Simulation summary

When the barium metatantalate (201) surface (P4/mmm) is calculated with DFT-r2SCAN, the surface energy is 0.99 J/m2.

When the marcasite-type ruthenium diarsenide (110) surface (Pnnm) is calculated with DFT-r2SCAN, the surface energy is 1.59 J/m2.

When the Na2TbAu2Te4 (112) surface (C2/m) is calculated with DFT-r2SCAN, the surface energy is 0.26 J/m2.

When the (110) surface of SnWO4 (P213) is calculated with DFT-PBEsol, the surface energy is 0.25 J/m2.

When the aluminum monoxycarbide (213) surface (I-42d) is calculated with DFT-r2SCAN (remark: may be polar), the surface energy is 2.36 J/m2.

We ran r²SCAN+rVV10 on the CdSnTe2 (10-11) surface (R3m) and found that its surface energy is 0.36 J/m2.

When the NbWB (111) surface (Fmmm) is calculated with DFT-r2SCAN, the surface energy is 3.16 J/m2.

We ran r²SCAN+rVV10 on the Mg4ON2 (10-14) surface (R3m) (remark: may be polar) and found that its surface energy is 1.57 J/m2.

When the Rb2Co3Ga13 (010) surface (Amm2) is calculated with r²SCAN+rVV10, the surface energy is 0.98 J/m2.

When the (11-20) surface of K6Bi2O (R-3) is calculated with r²SCAN+rVV10, the surface energy is 0.36 J/m2.

We ran DFT-r2SCAN on the Zn5Ga16Si3As24 (113) surface (P2) and found that its surface energy is 0.73 J/m2.

When the Re3CoSi4 (11-23) surface (R3) (non-spin-polarized) is calculated with DFT-r2SCAN, the surface energy is 2.52 J/m2.

We ran DFT-r2SCAN on the ditungsten trinitride (11-23) surface (P6_3/mcm) and found that its surface energy is 2.49 J/m2.

We ran DFT-r2SCAN on the ErIr2Al3 (20-21) surface (P6/mmm) and found that its surface energy is 1.70 J/m2.

When the (0001) surface of Na2HgSn2F12 (R-3) is calculated with r²SCAN+rVV10, the surface energy is 0.59 J/m2.

When the Hf4Ge7MoF32 (001) surface (Pm) is calculated with r²SCAN+rVV10, the surface energy is 0.11 J/m2.

When the Rb2Zn13Se14 (001) surface (P-4m2) is calculated with r²SCAN+rVV10, the surface energy is 0.18 J/m2.

We ran DFT-r2SCAN on the LaYCoAlO6 (11-3) surface (Pc) (non-spin-polarized) and found that its surface energy is 1.57 J/m2.

We ran DFT-r2SCAN on the La2AcNi6B6C3 (100) surface (Fmmm) (non-spin-polarized) and found that its surface energy is 1.32 J/m2.

We ran DFT-r2SCAN on the Na3Mg2SbO6 (131) surface (C2/m) and found that its surface energy is 0.95 J/m2.

We ran r²SCAN+rVV10 on the CaPdO2 (111) surface (P4/mmm) (remark: perhaps lowered by a distortion) and found that its surface energy is 1.33 J/m2.

We ran r²SCAN+rVV10 on the Al13AsP10Se3 (12-30) surface (P3) (remark: may be polar) and found that its surface energy is 1.01 J/m2.

We ran r²SCAN+rVV10 on the (103) surface of LiInI2 (I-42d) (remark: perhaps lowered by a distortion) and found that its surface energy is 0.17 J/m2.

When the K2PdAu2 (021) surface (Cmce) is calculated with r²SCAN+rVV10, the surface energy is 0.58 J/m2.